At the r²SCAN level, titanium palladium arsenide (Ti3Pd4As4) (Pm, No. 6) shows an intraband plasma frequency of 0.93 eV, an RMS Fermi velocity of 1.71 ×10⁵ m/s, a bulk resistivity × electron mean free path of 108 ×10⁻¹⁶ Ω m², a minimum plasma frequency of 0.72 eV, a highest plasma frequency ωp in any direction of 1.08 eV and an electrical resistivity times electron mean free path (ρ·λ) for transport along the best axis of 88.7 ×10⁻¹⁶ Ω m².

At the r²SCAN+rVV10 level, K5AuO2Br2 (Pbam) shows a shortest Au–O distance of 2.01 angstrom, a shortest K–O distance of 2.54 angstrom and a shortest K–Br distance of 3.33 angstrom.

At the r²SCAN level, neodymium gold antimonide (NdAuSb) (P63/mmc, No. 194) shows a shortest Au–Sb distance of 2.81 angstrom, a shortest Nd–Au distance of 3.05 angstrom and a shortest Nd–Sb distance of 3.25 angstrom.

At the r²SCAN+rVV10 level, osmium bromide (OsBr5) (P-1, No. 2) shows a hole mass mh at 16° off the b-axis of 2.1 m_e, a hole effective mass mh* at 26° to the [110] axis of 3.4 m_e and an effective mass of holes at 16° to the ab-plane normal of 5.5 m_e.

At the HSE06 level, magnesium iron tin oxide (MgFeSnO4) (Imma, No. 74) shows a maximum absolute site-projected moment within Fe spheres of 3.48 μ_B.

According to r²SCAN, intermetallic Zr6IrPd (I4/mmm, No. 139) has an enthalpy of formation of -0.43 eV per atom.

According to r²SCAN, CsLa(SO4)2 (P21/c) has a ratio of bulk modulus to shear modulus of 1.85, a longitudinal wave velocity of 3.59 km s⁻¹, a transverse wave speed cT of 2.01 km s⁻¹, a mean sound speed of 2.24 km s⁻¹, a θD of 266 K and a minimum lattice thermal conductivity of 0.67 W/(m K).

According to r²SCAN shifted to the HSE06 gap, strontium ytterbium osmium oxide (Sr2YbOsO6) (P21/c, No. 14) has a calculated blueshift of the absorption onset from the bandgap of 0.23 eV, an absorption threshold for vertical transitions at α = 10 μm⁻¹ of 2.41 eV, a 589 nm absorption coefficient due to k-conserving transitions of 0.00 per μm and an ideal PCE at 0.5 μm absorber thickness (direct transitions only) of 12.9 %.

According to r²SCAN, intermetallic Ca5LaAu6 (Cmmm, No. 65) has a light transmittance τv of a 10 nm layer of 65 %, a bandwidth of hyperbolic dispersion of 0.00 eV and a mean imaginary part of the interband dielectric function from 800 to 2500 nm of 19.

At the r²SCAN+U level, rubidium sodium molybdenum fluoride (RbNa2MoF6) (Pnnm, No. 58) shows a shortest Mo–F distance of 2.04 angstrom, a shortest Na–F distance of 2.26 angstrom and a shortest Rb–F distance of 2.56 angstrom.

According to r²SCAN, intermetallic Au10Al2Bi (Fmmm, No. 69) has a mean imaginary part of the interband dielectric function from 800 to 2500 nm of 58.

At the HSE06 level, Na5Fe2(CO3)2(PO4)2 (Pm, No. 6) shows a calculated lowest direct bandgap of 1.23 eV.

At the r²SCAN with spin–orbit coupling level, sodium disilicate (Na2Si2O5) (P21/c, No. 14) shows a spin splitting of the valence band of 0.00 meV, a valence-band spin-splitting coefficient α of 0.00 eV Å, a spin splitting of the conduction band of 0.00 meV and a conduction band spin splitting parameter αc of 0.00 eV Å.

According to r²SCAN, Y3Mg3PdCuAu (P-6, No. 174) has an ε2 at 3 eV excluding the intraband (Drude) term of 8.0 and an ε2 at 5 eV excluding the intraband (Drude) term of 5.5.

According to r²SCAN, ScTi3S6 (P-1) has an atomic volume of 19.2 Å^3/atom.

According to r²SCAN, intermetallic YCo2Ga2 (P4/nmm, No. 129) has a calculated density of 7.19 g cm⁻³.